{"compound": "B1 C1 Ta2", "space_group": "P-3m1, no. 164", "method": "HSE", "volume per atom [Å^3/atom]": 12.3}
{"compound": "ordered Ge₀.₇₅Si₀.₂₅", "space_group": "Pmma, no. 51", "system": "+1.5% biaxial strain in the (010) plane", "method": "GFN1-xTB (tight binding)", "volume per atom [Å^3/atom]": 24.2}
{"compound": "Al3 Nb1 Pd2", "space_group": "P4/mmm, no. 123", "method": "PET-OMAD-S (machine-learned potential)", "volume per atom [Å^3/atom]": 14.9}
{"compound": "C1 Ca1 In1 Y2", "space_group": "P4/mmm, no. 123", "method": "SevenNet-0 (machine-learned potential)", "volume per atom [Å^3/atom]": 24.3}